Relaxed structures from a DFT study of atomic H adsorbed on Si-terminated PtSi(011) (axes b < a < c) precovered with 5.1 CH3 per nm²

They can include metastable forms and reference structures, such as a clean host or a free molecule. Learned potentials proposed many of the starting structures, and made any amorphous part.

A slab (C8H24Pt48Si48), relaxed in rev-vdW-DF2 with the first 48 atoms held:
128
Lattice="13.2958 0 0 -5.9615 11.8844 0 0 0 25" pbc="T T F"
Si 6.135 1.099 6
Si 12.101 1.52 6
Si 1.321 4.07 6
Si 7.286 4.491 6
Si -3.494 7.041 6
Si 2.472 7.462 6
Si 4.988 10.012 6
Si -2.342 10.433 6
Pt 3.877 0.831 6.859
Pt 8.06 2.352 6.859
Pt -0.938 3.802 6.859
Pt 3.245 5.323 6.859
Pt 7.544 6.773 6.859
Pt -1.569 8.294 6.859
Pt 2.729 9.744 6.859
Pt 6.912 11.265 6.859
Pt 10.164 0.376 7.21
Pt 1.167 1.826 7.21
Pt 5.35 3.347 7.21
Pt 9.648 4.797 7.21
Pt 0.535 6.318 7.21
Pt 4.834 7.768 7.21
Pt -4.279 9.289 7.21
Pt 0.019 10.739 7.21
Si 7.906 0.108 8.069
Si 10.422 2.658 8.069
Si 3.091 3.079 8.069
Si 5.607 5.629 8.069
Si -1.723 6.051 8.069
Si 0.793 8.601 8.069
Si 6.758 9.022 8.069
Si -4.021 11.572 8.069
Si 4.608 0.151 9.099
Si 7.124 2.701 9.099
Si -0.206 3.122 9.099
Si 2.31 5.672 9.099
Si 8.275 6.093 9.099
Si -2.505 8.643 9.099
Si 3.461 9.065 9.099
Si 5.977 11.615 9.099
Pt 0.567 0.984 9.958
Pt 4.866 2.433 9.958
Pt 9.049 3.955 9.958
Pt 0.051 5.405 9.958
Pt 4.234 6.926 9.958
Pt 8.533 8.376 9.958
Pt -0.58 9.897 9.958
Pt 3.719 11.347 9.958
Pt 6.937 0.472 10.267
Pt 11.181 1.954 10.265
Pt 2.123 3.443 10.267
Pt 6.367 4.926 10.265
Pt -2.692 6.414 10.267
Pt 1.552 7.897 10.265
Pt 5.79 9.386 10.267
Pt -3.262 10.868 10.265
Si 2.848 1.296 11.078
Si 8.939 1.641 11.079
Si -1.967 4.267 11.078
Si 4.124 4.612 11.079
Si 6.515 7.239 11.077
Si -0.69 7.583 11.079
Si 1.7 10.21 11.077
Si 7.791 10.554 11.079
Si -0.447 1.183 12.294
Si 5.5 1.615 12.296
Si 8.034 4.154 12.294
Si 0.686 4.586 12.296
Si 3.22 7.125 12.294
Si 9.167 7.558 12.296
Si -1.594 10.096 12.294
Si 4.353 10.529 12.296
Pt 10.5 0.951 13.058
Pt 1.532 2.383 13.059
Pt 5.686 3.922 13.059
Pt 10.013 5.354 13.059
Pt 0.871 6.893 13.058
Pt 5.199 8.325 13.059
Pt -3.942 9.864 13.059
Pt 0.384 11.296 13.06
Pt 3.552 0.391 13.157
Pt 7.813 1.864 13.158
Pt -1.261 3.362 13.156
Pt 2.998 4.836 13.159
Pt 7.219 6.333 13.156
Pt -1.816 7.807 13.158
Pt 2.406 9.304 13.156
Pt 6.665 10.778 13.158
Si 1.278 0.14 14.125
Si 3.793 2.694 14.127
Si 9.76 3.112 14.125
Si -1.023 5.663 14.126
Si 4.945 6.082 14.125
Si 7.46 8.635 14.126
Si 0.132 9.053 14.125
Si 2.645 11.606 14.126
C 0.882 0.36 15.96
C 4.135 2.454 15.976
C 9.363 3.334 15.959
C -0.687 5.428 15.978
C 4.548 6.307 15.959
C 7.802 8.396 15.976
C -0.256 9.266 15.962
C 2.985 11.37 15.977
H 0.022 1.037 16.065
H 8.422 3.896 16.059
H 3.682 6.977 16.061
H -1.189 9.839 16.073
H 4.422 1.413 16.183
H -0.631 4.36 16.232
H 0.271 5.898 16.247
H 8.063 7.348 16.187
H 3.138 10.306 16.211
H 9.853 0.038 16.265
H 4.958 3.109 16.295
H 8.644 9.031 16.288
H 4.305 5.344 16.43
H -0.381 8.288 16.449
H -5.331 11.281 16.426
H 1.744 0.797 16.485
H 9.246 2.36 16.455
H 10.165 3.897 16.458
H 5.407 6.754 16.482
H 0.558 9.812 16.462
H 3.234 2.7 16.558
H -1.494 5.894 16.565
H 6.909 8.669 16.559
H 2.132 11.747 16.564

A slab (C8H24Pt48Si48), relaxed in rev-vdW-DF2 with the first 48 atoms held:
128
Lattice="13.2958 0 0 -5.9615 11.8844 0 0 0 25" pbc="T T F"
Si 6.135 1.099 6
Si 12.101 1.52 6
Si 1.321 4.07 6
Si 7.286 4.491 6
Si -3.494 7.041 6
Si 2.472 7.462 6
Si 4.988 10.012 6
Si -2.342 10.433 6
Pt 3.877 0.831 6.859
Pt 8.06 2.352 6.859
Pt -0.938 3.802 6.859
Pt 3.245 5.323 6.859
Pt 7.544 6.773 6.859
Pt -1.569 8.294 6.859
Pt 2.729 9.744 6.859
Pt 6.912 11.265 6.859
Pt 10.164 0.376 7.21
Pt 1.167 1.826 7.21
Pt 5.35 3.347 7.21
Pt 9.648 4.797 7.21
Pt 0.535 6.318 7.21
Pt 4.834 7.768 7.21
Pt -4.279 9.289 7.21
Pt 0.019 10.739 7.21
Si 7.906 0.108 8.069
Si 10.422 2.658 8.069
Si 3.091 3.079 8.069
Si 5.607 5.629 8.069
Si -1.723 6.051 8.069
Si 0.793 8.601 8.069
Si 6.758 9.022 8.069
Si -4.021 11.572 8.069
Si 4.608 0.151 9.099
Si 7.124 2.701 9.099
Si -0.206 3.122 9.099
Si 2.31 5.672 9.099
Si 8.275 6.093 9.099
Si -2.505 8.643 9.099
Si 3.461 9.065 9.099
Si 5.977 11.615 9.099
Pt 0.567 0.984 9.958
Pt 4.866 2.433 9.958
Pt 9.049 3.955 9.958
Pt 0.051 5.405 9.958
Pt 4.234 6.926 9.958
Pt 8.533 8.376 9.958
Pt -0.58 9.897 9.958
Pt 3.719 11.347 9.958
Pt 6.937 0.472 10.267
Pt 11.181 1.954 10.265
Pt 2.123 3.443 10.267
Pt 6.367 4.926 10.265
Pt -2.691 6.415 10.267
Pt 1.552 7.897 10.265
Pt 5.79 9.386 10.267
Pt -3.262 10.868 10.265
Si 2.847 1.296 11.078
Si 8.939 1.641 11.079
Si -1.967 4.268 11.078
Si 4.124 4.612 11.079
Si 6.515 7.239 11.078
Si -0.69 7.583 11.08
Si 1.701 10.21 11.078
Si 7.791 10.554 11.079
Si -0.447 1.183 12.294
Si 5.5 1.615 12.296
Si 8.034 4.154 12.294
Si 0.686 4.587 12.296
Si 3.22 7.125 12.294
Si 9.168 7.557 12.296
Si -1.594 10.096 12.294
Si 4.353 10.529 12.296
Pt 10.501 0.951 13.059
Pt 1.532 2.383 13.06
Pt 5.686 3.922 13.058
Pt 10.014 5.354 13.06
Pt 0.872 6.894 13.059
Pt 5.199 8.325 13.06
Pt -3.943 9.864 13.058
Pt 0.385 11.296 13.059
Pt 3.553 0.391 13.156
Pt 7.812 1.865 13.158
Pt -1.262 3.362 13.156
Pt 2.999 4.836 13.159
Pt 7.22 6.333 13.156
Pt -1.816 7.807 13.159
Pt 2.406 9.305 13.157
Pt 6.666 10.778 13.159
Si 1.279 0.141 14.126
Si 3.792 2.693 14.127
Si 9.76 3.111 14.125
Si -1.02 5.664 14.127
Si 4.946 6.083 14.126
Si 7.46 8.635 14.127
Si 0.131 9.054 14.125
Si 2.646 11.607 14.127
C 0.886 0.359 15.961
C 4.131 2.456 15.978
C 9.364 3.329 15.96
C -0.677 5.424 15.976
C 4.553 6.302 15.96
C 7.798 8.398 15.978
C -0.262 9.276 15.96
C 2.982 11.371 15.979
H -0.035 0.953 16.065
H 8.482 3.978 16.065
H 3.632 6.896 16.064
H -1.141 9.93 16.064
H 4.289 1.393 16.21
H -0.427 4.375 16.189
H 7.952 7.335 16.211
H 3.188 10.315 16.203
H 9.818 0.082 16.28
H 5.035 3.012 16.268
H 0.171 6.052 16.286
H 8.704 8.95 16.267
H 9.146 2.36 16.432
H 4.401 5.328 16.447
H -0.484 8.31 16.435
H -5.227 11.269 16.447
H 1.708 0.887 16.466
H 10.213 3.798 16.48
H 5.374 6.831 16.466
H 0.589 9.743 16.478
H 3.276 2.828 16.564
H -1.567 5.707 16.561
H 6.945 8.774 16.564
H 2.106 11.698 16.561

A slab (C8H24Pt48Si48), relaxed in rev-vdW-DF2 with the first 48 atoms held:
128
Lattice="13.2958 0 0 -5.9615 11.8844 0 0 0 25" pbc="T T F"
Si 6.135 1.099 6
Si 12.101 1.52 6
Si 1.321 4.07 6
Si 7.286 4.491 6
Si -3.494 7.041 6
Si 2.472 7.462 6
Si 4.988 10.012 6
Si -2.342 10.433 6
Pt 3.877 0.831 6.859
Pt 8.06 2.352 6.859
Pt -0.938 3.802 6.859
Pt 3.245 5.323 6.859
Pt 7.544 6.773 6.859
Pt -1.569 8.294 6.859
Pt 2.729 9.744 6.859
Pt 6.912 11.265 6.859
Pt 10.164 0.376 7.21
Pt 1.167 1.826 7.21
Pt 5.35 3.347 7.21
Pt 9.648 4.797 7.21
Pt 0.535 6.318 7.21
Pt 4.834 7.768 7.21
Pt -4.279 9.289 7.21
Pt 0.019 10.739 7.21
Si 7.906 0.108 8.069
Si 10.422 2.658 8.069
Si 3.091 3.079 8.069
Si 5.607 5.629 8.069
Si -1.723 6.051 8.069
Si 0.793 8.601 8.069
Si 6.758 9.022 8.069
Si -4.021 11.572 8.069
Si 4.608 0.151 9.099
Si 7.124 2.701 9.099
Si -0.206 3.122 9.099
Si 2.31 5.672 9.099
Si 8.275 6.093 9.099
Si -2.505 8.643 9.099
Si 3.461 9.065 9.099
Si 5.977 11.615 9.099
Pt 0.567 0.984 9.958
Pt 4.866 2.433 9.958
Pt 9.049 3.955 9.958
Pt 0.051 5.405 9.958
Pt 4.234 6.926 9.958
Pt 8.533 8.376 9.958
Pt -0.58 9.897 9.958
Pt 3.719 11.347 9.958
Pt 6.937 0.472 10.265
Pt 11.181 1.955 10.267
Pt 2.123 3.443 10.267
Pt 6.367 4.926 10.265
Pt -2.692 6.414 10.266
Pt 1.553 7.897 10.267
Pt 5.79 9.386 10.267
Pt -3.262 10.868 10.265
Si 2.847 1.297 11.078
Si 8.938 1.641 11.078
Si -1.967 4.268 11.079
Si 4.124 4.612 11.079
Si 6.514 7.239 11.078
Si -0.69 7.583 11.078
Si 1.7 10.21 11.079
Si 7.791 10.555 11.079
Si -0.448 1.183 12.294
Si 5.5 1.616 12.295
Si 8.034 4.154 12.295
Si 0.685 4.587 12.295
Si 3.219 7.125 12.295
Si 9.167 7.558 12.295
Si -1.595 10.097 12.295
Si 4.352 10.529 12.295
Pt 10.498 0.953 13.059
Pt 1.532 2.383 13.059
Pt 5.686 3.923 13.059
Pt 10.012 5.355 13.059
Pt 0.87 6.895 13.06
Pt 5.199 8.325 13.059
Pt -3.943 9.865 13.059
Pt 0.383 11.298 13.058
Pt 3.551 0.392 13.156
Pt 7.813 1.864 13.157
Pt -1.261 3.362 13.158
Pt 2.997 4.837 13.159
Pt 7.218 6.334 13.156
Pt -1.816 7.806 13.157
Pt 2.407 9.304 13.159
Pt 6.664 10.779 13.159
Si 1.276 0.139 14.126
Si 3.794 2.695 14.126
Si 9.762 3.114 14.125
Si -1.021 5.659 14.127
Si 4.943 6.082 14.126
Si 7.461 8.637 14.126
Si 0.133 9.057 14.125
Si 2.646 11.602 14.126
C 0.883 0.36 15.962
C 4.148 2.445 15.97
C 9.379 3.32 15.968
C -0.646 5.404 15.963
C 4.55 6.304 15.962
C 7.816 8.388 15.97
C -0.254 9.268 15.967
C 3.022 11.351 15.963
H 0.129 1.153 16.076
H 4.594 1.454 16.139
H 8.29 3.323 16.129
H 0.414 5.134 16.079
H 3.795 7.096 16.075
H 8.252 7.393 16.141
H -1.343 9.296 16.122
H 4.086 11.097 16.081
H 4.854 3.209 16.327
H 9.787 4.272 16.338
H 8.529 9.146 16.325
H 0.174 10.209 16.34
H -1.261 4.596 16.384
H 4.153 5.376 16.397
H 2.419 10.533 16.383
H -5.477 11.317 16.396
H 8.772 0.39 16.523
H 1.791 0.649 16.512
H 3.214 2.522 16.547
H 9.823 2.492 16.542
H -0.842 6.33 16.523
H 5.458 6.596 16.512
H 0.168 8.429 16.541
H 6.883 8.474 16.548

A slab (C8H25Pt48Si48), relaxed in rev-vdW-DF2 with the first 48 atoms held:
129
Lattice="13.2958 0 0 -5.9615 11.8844 0 0 0 25" pbc="T T F"
Si 6.135 1.099 6
Si 12.101 1.52 6
Si 1.321 4.07 6
Si 7.286 4.491 6
Si -3.494 7.041 6
Si 2.472 7.462 6
Si 4.988 10.012 6
Si -2.342 10.433 6
Pt 3.877 0.831 6.859
Pt 8.06 2.352 6.859
Pt -0.938 3.802 6.859
Pt 3.245 5.323 6.859
Pt 7.544 6.773 6.859
Pt -1.569 8.294 6.859
Pt 2.729 9.744 6.859
Pt 6.912 11.265 6.859
Pt 10.164 0.376 7.21
Pt 1.167 1.826 7.21
Pt 5.35 3.347 7.21
Pt 9.648 4.797 7.21
Pt 0.535 6.318 7.21
Pt 4.834 7.768 7.21
Pt -4.279 9.289 7.21
Pt 0.019 10.739 7.21
Si 7.906 0.108 8.069
Si 10.422 2.658 8.069
Si 3.091 3.079 8.069
Si 5.607 5.629 8.069
Si -1.723 6.051 8.069
Si 0.793 8.601 8.069
Si 6.758 9.022 8.069
Si -4.021 11.572 8.069
Si 4.608 0.151 9.099
Si 7.124 2.701 9.099
Si -0.206 3.122 9.099
Si 2.31 5.672 9.099
Si 8.275 6.093 9.099
Si -2.505 8.643 9.099
Si 3.461 9.065 9.099
Si 5.977 11.615 9.099
Pt 0.567 0.984 9.958
Pt 4.866 2.433 9.958
Pt 9.049 3.955 9.958
Pt 0.051 5.405 9.958
Pt 4.234 6.926 9.958
Pt 8.533 8.376 9.958
Pt -0.58 9.897 9.958
Pt 3.719 11.347 9.958
Pt 6.94 0.472 10.263
Pt 11.185 1.955 10.256
Pt 2.123 3.442 10.267
Pt 6.368 4.92 10.253
Pt -2.69 6.414 10.263
Pt 1.552 7.898 10.268
Pt 5.788 9.38 10.258
Pt -3.277 10.875 10.265
Si 2.847 1.295 11.079
Si 8.943 1.641 11.078
Si -1.966 4.267 11.076
Si 4.125 4.61 11.074
Si 6.531 7.231 11.064
Si -0.689 7.582 11.078
Si 1.704 10.21 11.083
Si 7.77 10.565 11.129
Si -0.43 1.165 12.309
Si 5.509 1.615 12.294
Si 8.045 4.151 12.299
Si 0.688 4.58 12.294
Si 3.212 7.112 12.289
Si 9.188 7.564 12.284
Si -1.582 10.091 12.295
Si 4.369 10.52 12.294
Pt 10.507 0.951 13.014
Pt 5.698 3.928 13.037
Pt 5.212 8.307 13
Pt -3.923 9.869 13.047
Pt 3.566 0.387 13.15
Pt 1.539 2.375 13.059
Pt 10.021 5.357 13.052
Pt 0.877 6.887 13.06
Pt 0.396 11.296 13.051
Pt 7.82 1.859 13.158
Pt -1.255 3.355 13.15
Pt 2.999 4.827 13.154
Pt 7.237 6.336 13.152
Pt -1.801 7.801 13.162
Pt 2.419 9.291 13.156
Pt 6.672 10.795 13.355
Si 3.808 2.691 14.115
Si 9.774 3.109 14.117
Si -1.014 5.651 14.126
Si 4.953 6.074 14.101
Si 7.509 8.628 14.113
Si 0.152 9.052 14.127
Si 2.656 11.594 14.112
Si 1.322 0.153 14.188
H 6.105 10.841 14.884
C 4.559 6.306 15.935
C 3.037 11.36 15.946
C 1.102 0.413 16.046
C 4.194 2.48 15.961
C 9.419 3.301 15.97
C -0.642 5.397 15.961
H 3.791 7.088 16.043
C 7.797 8.372 15.964
C -0.224 9.259 15.974
H 0.336 4.902 16.064
H 8.218 7.373 16.148
H 4.014 10.864 16.051
H 0.25 1.091 16.212
H 4.464 1.438 16.184
H 8.385 3.004 16.199
H 5.042 3.124 16.235
H -1.28 9.032 16.18
H 9.554 4.35 16.271
H 8.503 9.125 16.342
H -0.025 10.295 16.284
H -1.409 4.767 16.435
H 4.174 5.375 16.374
H 2.27 10.736 16.427
H 9.039 0.449 16.457
H 2.002 0.854 16.494
H -0.606 6.366 16.479
H 5.461 6.614 16.485
H 6.845 8.469 16.508
H -5.077 11.34 16.542
H 10.109 2.67 16.552
H 3.319 2.763 16.567
H 0.411 8.581 16.565

A slab (C8H25Pt48Si48), relaxed in rev-vdW-DF2 with the first 48 atoms held:
129
Lattice="13.2958 0 0 -5.9615 11.8844 0 0 0 25" pbc="T T F"
Si 6.135 1.099 6
Si 12.101 1.52 6
Si 1.321 4.07 6
Si 7.286 4.491 6
Si -3.494 7.041 6
Si 2.472 7.462 6
Si 4.988 10.012 6
Si -2.342 10.433 6
Pt 3.877 0.831 6.859
Pt 8.06 2.352 6.859
Pt -0.938 3.802 6.859
Pt 3.245 5.323 6.859
Pt 7.544 6.773 6.859
Pt -1.569 8.294 6.859
Pt 2.729 9.744 6.859
Pt 6.912 11.265 6.859
Pt 10.164 0.376 7.21
Pt 1.167 1.826 7.21
Pt 5.35 3.347 7.21
Pt 9.648 4.797 7.21
Pt 0.535 6.318 7.21
Pt 4.834 7.768 7.21
Pt -4.279 9.289 7.21
Pt 0.019 10.739 7.21
Si 7.906 0.108 8.069
Si 10.422 2.658 8.069
Si 3.091 3.079 8.069
Si 5.607 5.629 8.069
Si -1.723 6.051 8.069
Si 0.793 8.601 8.069
Si 6.758 9.022 8.069
Si -4.021 11.572 8.069
Si 4.608 0.151 9.099
Si 7.124 2.701 9.099
Si -0.206 3.122 9.099
Si 2.31 5.672 9.099
Si 8.275 6.093 9.099
Si -2.505 8.643 9.099
Si 3.461 9.065 9.099
Si 5.977 11.615 9.099
Pt 0.567 0.984 9.958
Pt 4.866 2.433 9.958
Pt 9.049 3.955 9.958
Pt 0.051 5.405 9.958
Pt 4.234 6.926 9.958
Pt 8.533 8.376 9.958
Pt -0.58 9.897 9.958
Pt 3.719 11.347 9.958
Pt 6.931 0.47 10.253
Pt 11.177 1.952 10.258
Pt 2.12 3.447 10.256
Pt 6.366 4.928 10.264
Pt -2.68 6.404 10.266
Pt 1.551 7.897 10.267
Pt 5.79 9.385 10.268
Pt -3.263 10.871 10.263
Si 2.845 1.302 11.078
Si 8.923 1.652 11.063
Si -1.948 4.254 11.13
Si 4.122 4.613 11.076
Si 6.513 7.241 11.079
Si -0.692 7.582 11.08
Si 1.697 10.21 11.073
Si 7.788 10.558 11.083
Si -0.463 1.194 12.294
Si 5.491 1.625 12.298
Si 8.029 4.176 12.284
Si 0.66 4.594 12.309
Si 3.212 7.125 12.294
Si 9.157 7.566 12.295
Si -1.6 10.105 12.294
Si 4.344 10.516 12.289
Pt 10.476 0.955 13
Pt 1.527 2.39 13.015
Pt 10.007 5.375 13.049
Pt 0.382 11.311 13.035
Pt 5.684 3.932 13.053
Pt 0.86 6.897 13.059
Pt 5.19 8.328 13.06
Pt -3.949 9.875 13.051
Pt 3.543 0.396 13.158
Pt 7.806 1.882 13.15
Pt 2.987 4.839 13.15
Pt 7.207 6.345 13.162
Pt -1.826 7.818 13.152
Pt 2.397 9.301 13.153
Pt 6.646 10.785 13.157
Pt -1.251 3.376 13.355
Si 1.265 0.142 14.113
Si 3.787 2.703 14.117
Si 9.732 3.152 14.113
Si 4.931 6.083 14.126
Si 7.451 8.651 14.127
Si 0.125 9.069 14.115
Si 2.633 11.607 14.101
Si -1.029 5.706 14.189
H -0.964 2.888 14.886
C 3.001 11.369 15.941
C 0.892 0.374 15.95
C 4.126 2.465 15.966
C 9.368 3.288 15.961
C -0.694 5.626 16.046
C 4.533 6.305 15.961
C 7.814 8.4 15.969
C -0.227 9.325 15.96
H 0.122 1.153 16.067
H 8.282 3.305 16.131
H 3.754 7.075 16.067
H 8.254 7.406 16.137
H 4.081 11.205 16.078
H 4.517 1.454 16.155
H 0.307 5.195 16.209
H -1.294 9.167 16.177
H 0.037 10.354 16.245
H 4.872 3.196 16.311
H 8.528 9.159 16.322
H 2.462 10.497 16.339
H 9.802 4.213 16.366
H 4.163 5.369 16.403
H -5.444 11.326 16.395
H 8.661 0.379 16.507
H 1.799 0.688 16.488
H 9.803 2.428 16.493
H 3.197 2.603 16.54
H -1.432 4.981 16.542
H -0.729 6.627 16.497
H 5.431 6.628 16.508
H 6.884 8.485 16.552
H 0.37 8.624 16.563

A slab (C8H25Pt48Si48), relaxed in rev-vdW-DF2 with the first 48 atoms held:
129
Lattice="13.2958 0 0 -5.9615 11.8844 0 0 0 25" pbc="T T F"
Si 6.135 1.099 6
Si 12.101 1.52 6
Si 1.321 4.07 6
Si 7.286 4.491 6
Si -3.494 7.041 6
Si 2.472 7.462 6
Si 4.988 10.012 6
Si -2.342 10.433 6
Pt 3.877 0.831 6.859
Pt 8.06 2.352 6.859
Pt -0.938 3.802 6.859
Pt 3.245 5.323 6.859
Pt 7.544 6.773 6.859
Pt -1.569 8.294 6.859
Pt 2.729 9.744 6.859
Pt 6.912 11.265 6.859
Pt 10.164 0.376 7.21
Pt 1.167 1.826 7.21
Pt 5.35 3.347 7.21
Pt 9.648 4.797 7.21
Pt 0.535 6.318 7.21
Pt 4.834 7.768 7.21
Pt -4.279 9.289 7.21
Pt 0.019 10.739 7.21
Si 7.906 0.108 8.069
Si 10.422 2.658 8.069
Si 3.091 3.079 8.069
Si 5.607 5.629 8.069
Si -1.723 6.051 8.069
Si 0.793 8.601 8.069
Si 6.758 9.022 8.069
Si -4.021 11.572 8.069
Si 4.608 0.151 9.099
Si 7.124 2.701 9.099
Si -0.206 3.122 9.099
Si 2.31 5.672 9.099
Si 8.275 6.093 9.099
Si -2.505 8.643 9.099
Si 3.461 9.065 9.099
Si 5.977 11.615 9.099
Pt 0.567 0.984 9.958
Pt 4.866 2.433 9.958
Pt 9.049 3.955 9.958
Pt 0.051 5.405 9.958
Pt 4.234 6.926 9.958
Pt 8.533 8.376 9.958
Pt -0.58 9.897 9.958
Pt 3.719 11.347 9.958
Pt 6.935 0.473 10.267
Pt 11.173 1.947 10.317
Pt 2.127 3.442 10.272
Pt 6.368 4.924 10.263
Pt -2.692 6.416 10.265
Pt 1.551 7.901 10.269
Pt 5.792 9.377 10.269
Pt -3.268 10.87 10.271
Si 2.853 1.296 11.08
Si 8.926 1.652 11.071
Si -1.972 4.272 11.087
Si 4.127 4.613 11.082
Si 6.524 7.233 11.078
Si -0.693 7.585 11.079
Si 1.693 10.213 11.081
Si 7.785 10.552 11.101
Si -0.408 1.206 12.244
Si 4.336 10.513 12.246
Si 5.515 1.624 12.301
Si 8.042 4.155 12.304
Si 0.694 4.595 12.297
Si 3.22 7.126 12.297
Si 9.164 7.569 12.303
Si -1.606 10.099 12.3
Pt 5.202 8.339 13.046
Pt 1.542 2.397 13.068
Pt 5.701 3.93 13.053
Pt 10.021 5.356 13.056
Pt 0.87 6.901 13.061
Pt -3.96 9.885 13.064
Pt 0.379 11.3 13.055
Pt 3.56 0.4 13.161
Pt 10.538 0.904 13.167
Pt 7.847 1.847 13.163
Pt -1.246 3.36 13.16
Pt 3.005 4.843 13.164
Pt 7.223 6.344 13.164
Pt -1.823 7.811 13.156
Pt 2.402 9.303 13.159
Pt 6.67 10.839 13.245
Si 3.81 2.705 14.132
Si 9.773 3.116 14.134
Si -1.016 5.668 14.127
Si 4.949 6.09 14.125
Si 7.45 8.66 14.142
Si 0.128 9.054 14.13
Si 1.316 0.174 14.168
Si 2.609 11.578 14.154
H 5.566 11.835 14.344
C 0.977 0.41 16.013
C 4.181 2.472 15.976
C 9.418 3.321 15.987
C -0.653 5.416 15.964
C 4.555 6.316 15.96
C 7.799 8.39 15.985
C -0.243 9.253 15.981
C 2.953 11.325 15.995
H 0.155 1.131 16.138
H 0.277 4.838 16.074
H 3.763 7.073 16.067
H 3.844 10.69 16.116
H 4.532 1.448 16.172
H 9.326 4.388 16.241
H 8.182 7.375 16.166
H -1.227 8.829 16.227
H 8.48 2.816 16.259
H 4.967 3.174 16.291
H 8.552 9.112 16.332
H -0.247 10.319 16.251
H 4.203 5.375 16.406
H 9.103 0.407 16.485
H 1.871 0.798 16.522
H -1.472 4.867 16.452
H -0.525 6.387 16.463
H 5.449 6.657 16.503
H 2.1 10.835 16.485
H -5.279 11.344 16.48
H 3.273 2.659 16.57
H 10.242 2.881 16.572
H 6.873 8.534 16.562
H 0.528 8.735 16.574

A slab (C8H25Pt48Si48), relaxed in rev-vdW-DF2 with the first 48 atoms held:
129
Lattice="13.2958 0 0 -5.9615 11.8844 0 0 0 25" pbc="T T F"
Si 6.135 1.099 6
Si 12.101 1.52 6
Si 1.321 4.07 6
Si 7.286 4.491 6
Si -3.494 7.041 6
Si 2.472 7.462 6
Si 4.988 10.012 6
Si -2.342 10.433 6
Pt 3.877 0.831 6.859
Pt 8.06 2.352 6.859
Pt -0.938 3.802 6.859
Pt 3.245 5.323 6.859
Pt 7.544 6.773 6.859
Pt -1.569 8.294 6.859
Pt 2.729 9.744 6.859
Pt 6.912 11.265 6.859
Pt 10.164 0.376 7.21
Pt 1.167 1.826 7.21
Pt 5.35 3.347 7.21
Pt 9.648 4.797 7.21
Pt 0.535 6.318 7.21
Pt 4.834 7.768 7.21
Pt -4.279 9.289 7.21
Pt 0.019 10.739 7.21
Si 7.906 0.108 8.069
Si 10.422 2.658 8.069
Si 3.091 3.079 8.069
Si 5.607 5.629 8.069
Si -1.723 6.051 8.069
Si 0.793 8.601 8.069
Si 6.758 9.022 8.069
Si -4.021 11.572 8.069
Si 4.608 0.151 9.099
Si 7.124 2.701 9.099
Si -0.206 3.122 9.099
Si 2.31 5.672 9.099
Si 8.275 6.093 9.099
Si -2.505 8.643 9.099
Si 3.461 9.065 9.099
Si 5.977 11.615 9.099
Pt 0.567 0.984 9.958
Pt 4.866 2.433 9.958
Pt 9.049 3.955 9.958
Pt 0.051 5.405 9.958
Pt 4.234 6.926 9.958
Pt 8.533 8.376 9.958
Pt -0.58 9.897 9.958
Pt 3.719 11.347 9.958
Pt 6.937 0.472 10.263
Pt 11.177 1.953 10.26
Pt 6.367 4.927 10.262
Pt -2.692 6.418 10.267
Pt 1.552 7.902 10.27
Pt 5.791 9.387 10.265
Pt -3.261 10.862 10.26
Pt 2.114 3.424 10.366
Si 2.879 1.279 11.06
Si 8.937 1.643 11.076
Si -1.975 4.27 11.064
Si 4.132 4.608 11.083
Si 6.518 7.242 11.074
Si -0.692 7.59 11.077
Si 1.702 10.213 11.082
Si 7.792 10.558 11.074
Si -0.433 1.202 12.291
Si 5.51 1.618 12.29
Si 8.043 4.16 12.3
Si 0.679 4.625 12.267
Si 3.235 7.162 12.295
Si 9.172 7.562 12.294
Si -1.577 10.104 12.297
Si 4.361 10.546 12.299
Pt 5.686 3.939 13.049
Pt -3.929 9.867 13.042
Pt 3.549 0.397 13.146
Pt 10.51 0.965 13.061
Pt -1.267 3.382 13.131
Pt 10.017 5.368 13.064
Pt 0.887 6.911 13.06
Pt 5.218 8.353 13.059
Pt 0.398 11.307 13.06
Pt 7.818 1.872 13.157
Pt 1.516 2.471 13.226
Pt 3.01 4.887 13.157
Pt 7.227 6.337 13.151
Pt -1.811 7.816 13.156
Pt 2.416 9.32 13.166
Pt 6.681 10.801 13.158
Si 1.304 0.112 14.141
Si 3.837 2.686 14.105
Si 9.766 3.118 14.127
Si -1.019 5.684 14.12
Si 4.963 6.113 14.122
Si 7.473 8.642 14.119
Si 0.143 9.063 14.132
Si 2.66 11.619 14.133
H 1.09 2.776 14.737
C 0.917 0.247 15.988
C 4.154 2.489 15.961
C 9.416 3.311 15.983
C -0.643 5.411 15.951
C 4.586 6.318 15.963
C 7.818 8.385 15.968
C -0.231 9.266 15.981
C 3.017 11.373 15.972
H -0.09 0.67 16.124
H 0.251 4.777 16.053
H 3.54 6.637 16.093
H 3.87 10.688 16.089
H 5.237 2.525 16.151
H 9.317 4.377 16.233
H 7.68 7.33 16.244
H 8.855 8.671 16.197
H -0.434 10.324 16.204
H 3.768 1.526 16.323
H 8.483 2.8 16.261
H -1.111 8.675 16.271
H 9.229 0.448 16.446
H -0.446 6.374 16.445
H 5.242 7.085 16.4
H 1.644 0.899 16.494
H 3.664 3.302 16.518
H -1.487 4.916 16.454
H 4.741 5.369 16.497
H 2.142 10.941 16.479
H -5.014 11.136 16.452
H 10.245 2.881 16.566
H 0.634 8.933 16.576
H 7.133 9.003 16.569
